Simulation summary

AlAu, (100) thin film, film thickness ~13 Å by DFT (PBEsol) => work function Φ 4.42 eV
4H-stannic sulfide by rSCAN (remark: doubtful: it includes the strain energy of another functional's geometry) => E_f -0.50 eV atom⁻¹ [lab value: SnS2 (CdI2 type, P-3m1): formation enthalpy = -148 kJ/mol]
Ga5BiAl2O12 (R3) by DFT (PBEsol) => average electron effective mass 0.47 m_0
Co₂NiGe₂ (P3m1), (11-20) facet, d_slab = 3.8 Å by DFT-LDA => electronic density of states near the Fermi level (within about 0.2 eV) 1.198 states/eV per atom
Ge₅Si₇ (P1) by DFT (PBEsol) => calculated largest spacing between adjacent energy levels near the Fermi level 0.482 eV, calculated HOMO-LUMO gap 0.482 eV
ordered Sn₀.₂₅Ge₀.₂₅Si₀.₅O₂ (C2) by MACE-MPA-0 (machine-learned potential) => G_VRH 24.58 GPa, VRH Young's modulus 50.38 GPa, maximum zone-centre vibrational frequency of the computational cell 1042 1/cm, ΔH_mix relative to SnSiO₄ (C2221) and GeSiO₄ (C2221) -0.806 meV/atom
Ta3Mo (P4/mmm) by r2SCAN+rVV10 (remark: doubtful: it includes the strain energy of another functional's geometry) => mixing enthalpy (reference states: Mo and Ta, both in space group Im-3m) -71.91 meV/atom
AlInN2 (R3m), (11-20) surface, 4.9 Å film by HSE06@PBE => VBM depth below vacuum 5.78 eV
Sn₃In₄Au₄Sb (Pm) by r2SCAN meta-GGA => D_calc 9.678 g/cm^3, mean distance to the closest neighbouring atom 2.848 Å, a 8.087 Å, lattice parameter b 4.780 Å, c lattice constant 8.139 Å, β (conventional cell) 109.8 degrees
MoVS2Se2 (P-6m2), neutral Mo-on-V antisite, 24-atom cell, from the pure elements by PBE+D3(BJ) => E_f 0.05 eV
ZrSeTe (P3m1), 2D sheet, 3 layers thick by LDA (VWN) => electronic density of states near the Fermi level (within about 0.2 eV) 0.263 states/eV per atom
CdMgAsCl (P3m1), (11-20) facet, d_slab = 6.6 Å by HSE06 hybrid DFT => calculated E_g 1.45 eV
ordered Ge₀.₂₅Si₀.₇₅ (C2) by DFT (PBE) => d_min (non-H atoms only) 2.335 Å
ordered In₀.₂₅Al₀.₇₅As₀.₂₅P₀.₂₅Sb₀.₅ (Pmm2) by PET-MAD-S 1.6 (machine-learned potential) => V/N 26.7 Å³/atom
GeSi₂N₄ (Pm), neutral nitrogen monovacancy (site 3 of 8), simulation box of 28 atoms by DFT (PBE) => mean outward displacement of first-shell atoms from the defect site -0.083 Å, maximum host-atom displacement 0.175 Å
AlBN₂ (Pmc2₁), (010) facet, d_slab = 20.1 Å by DFT (PBEsol) => surface energy γ 2.91 J m⁻²
ordered In₀.₅Ga₀.₅Se₀.₇₅Te₀.₂₅ (P3m1), cadmium at the gallium position (next to 1 In and 3 Se), 1 of 8 replaced by vdW-DF-cx (remark: doubtful) => net magnetic moment of the simulation cell (spin only) 0.000 μB, largest local spin magnetic moment μ_spin 0.000 μB
ordered Ge₀.₅Si₀.₅C (R3m), aluminum at the silicon position, 1 of 7 replaced by DFT (PBE) => a 3.175 Å, c lattice constant 16.38 Å, doped-site bond distance d_avg, averaged over the 3 nearest neighbours 2.033 Å, atomic volume change ΔΩ/Ω_0 0.910 %
ordered PtS₀.₂₅Se₁.₇₅, vanadium at the platinum position (site 1 of 3) in a sheet, 1 of 8 replaced by DFT (PBE) => energy of substitution -0.37 eV
Ba3ZrSnO7 (I4mm), neutral O vacancy (next to 1 Sn and 1 Zr), 24-atom cell by r2SCAN meta-GGA => calculated largest spacing between adjacent energy levels near the Fermi level 1.094 eV, calculated HOMO-LUMO gap 1.094 eV
zinc-blende GaSb (F-43m), (110) surface, 4.3 Å film by HSE06 hybrid DFT => electron affinity (EA) 3.67 eV [lab value: electron affinity = 4.06 eV (single crystal, (110) face, photoelectric threshold minus gap)]
TaP (P-6m2), (11-20) surface, 8.2 Å film by DFT (PBEsol) (remark: doubtful) => electronic density of states near the Fermi level (within about 0.2 eV) 0.479 states/eV per atom
GaAlCO (Pm) by revPBE+D3 (remark: doubtful: it includes the strain energy of another functional's geometry) => E_f -0.73 eV atom⁻¹
ordered Ga₀.₈Al₀.₂P (Imm2), (100) facet, d_slab = 5.8 Å by HSE06@PBE => VBM depth below vacuum 5.94 eV